According to r²SCAN molecular dynamics, the recoil ejection of Cl from the surface of H-passivated Si(111) (initially one H per top-layer Si) with HCl added at a coverage of 2.6 nm⁻² (kick along the outward normal to the Cl atom, which has 1 Cl-Si bond to the surface and is outermost, 1.15 nm² cell at 0 K, one trajectory after a recoil of 3.997 eV, the departing fragment being the kicked atoms with any ligands that hung on them, less any that have broken away) has a restoring force on the departing fragment at 281.07 fs of 0.77 eV/Å.
According to r²SCAN molecular dynamics, the recoil ejection of HfCl from the surface of amorphous HfO2 slab, bare before O was replaced by 2 Cl at 0.8 per nm² (20.46 eV recoil along the outward surface normal applied to HfCl as a unit, bridging ligands included, 5 Hf-O and 1 Cl-Hf surface bonds, Hf 1.50 Å beneath the topmost atom, 1.19 nm² supercell, T = 0 K, single MD trajectory, fragment taken as the kicked atoms with any ligands carried along, less any that detached) (remark: a learned potential made the glass) has a restoring force on the departing fragment at 110.76 fs of 0.96 eV/Å, a restoring force on the departing fragment at 137.45 fs of 0.27 eV/Å, a restoring force on the departing fragment at 163.75 fs of 1.86 eV/Å, a restoring force on the departing fragment at 194.62 fs of 3.62 eV/Å, a restoring force on the departing fragment at 231.51 fs of 2.13 eV/Å and a restoring force on the departing fragment at 273.51 fs of 2.95 eV/Å.
According to r²SCAN molecular dynamics, the recoil ejection of Cl from the surface of clean Al(111) surface after addition of 14.5 Cl/nm² (kick along the outward normal to the Cl atom, which has 1 Cl-Al bond to the surface and is outermost, 0.83 nm² cell at 0 K, one trajectory after a recoil of 4.307 eV, the departing fragment being the kicked atoms with any ligands that hung on them, less any that have broken away) has a restoring force on the departing fragment at 254.03 fs of 2.86 eV/Å and a restoring force on the departing fragment at 347.09 fs of 2.06 eV/Å.
According to r²SCAN molecular dynamics, the recoil ejection of SiF from the surface of β-Si3N4(0001) with 6.0 F and 6.0 NH per nm² (kick along the outward normal to the group SiF as a whole, which has 3 Si-N bonds to the surface and whose Si lies 1.28 Å below the highest atom, 1.50 nm² cell at 0 K, one trajectory after a recoil of 21.86 eV, the departing fragment being the kicked atoms with any ligands that hung on them, less any that have broken away) has a restoring force on the departing fragment at 76.17 fs of 3.35 eV/Å and a restoring force on the departing fragment at 119.61 fs of 1.25 eV/Å.
According to r²SCAN molecular dynamics, the recoil ejection of Ga(OH) from the surface of rearranged form of amorphous InGaZnO4 with OH (kick along the outward normal to the group Ga(OH) as a whole, which has 3 Ga-O bonds to the surface and whose Ga lies 2.48 Å below the highest atom, 1.16 nm² cell at 0 K, one trajectory after a recoil of 16.61 eV, the departing fragment being the kicked atoms with any ligands that hung on them, less any that have broken away) (remark: may be off, as the trajectory didn't conserve energy well; a learned potential made the glass) has a restoring force on the departing fragment at 82.23 fs of 2.46 eV/Å, a restoring force on the departing fragment at 100.23 fs of 0.68 eV/Å, a restoring force on the departing fragment at 121.23 fs of 1.95 eV/Å, a restoring force on the departing fragment at 143.43 fs of 0.29 eV/Å, a restoring force on the departing fragment at 172.35 fs of 1.12 eV/Å and a restoring force on the departing fragment at 205.35 fs of 2.35 eV/Å.
According to r²SCAN molecular dynamics, the recoil ejection of MoO from the surface of monolayer of MoS2, then modified (S replaced by O: 2.9 per nm²) (kick along the outward normal to the group MoO as a whole with ligands that it shared with its neighbours, which has 4 Mo-S, 1 Mo-O and 2 O-Mo bonds to the surface and whose Mo lies 1.66 Å below the highest atom, 1.40 nm² cell at 0 K, one trajectory after a recoil of 19.29 eV, the departing fragment being the kicked atoms with any ligands that hung on them, less any that have broken away) has a restoring force on the departing fragment at 9.31 fs of 11.70 eV/Å, a restoring force on the departing fragment at 20.25 fs of 8.28 eV/Å, a restoring force on the departing fragment at 32.72 fs of 0.70 eV/Å, a restoring force on the departing fragment at 46.12 fs of 1.33 eV/Å, a restoring force on the departing fragment at 60.26 fs of 2.48 eV/Å and a restoring force on the departing fragment at 75.11 fs of 3.68 eV/Å.